DFT results

Cu2HgSnTe2S2 (space group C2), (100) surface, ending in half a plane of Cu over Te by r2SCAN+rVV10 -> surface energy 0.41 J/m²
Cu₂HgSe₂SiTe₂ (space group C2), vacant Hg site (VHg) by r2SCAN+rVV10 with HSE06 band edges (remark: further charges may be stable) -> no. of unpaired e⁻ (charge -1) 1, no. of unpaired e⁻ (charge -2) 0.00
rhombohedral bismuth triiodide, Cu interstitial defect (Cuᵢ) by HSE06 (remark: further charges may be stable) -> charge-state transition level (+1/+2) referenced to the VBM 0.61 eV, charge-state transition level (+1/+2) under the CBM 2.48 eV, charge-state transition level (−1/+1) referenced to the VBM 2.33 eV, charge-state transition level (−1/+1) under the CBM 0.75 eV
BaMn2Ge2 (space group I4/mmm), (101) surface, ending in Ge over Mn by r2SCAN -> magnetization integrated within the sphere around each topmost Mn atom 3.71 μB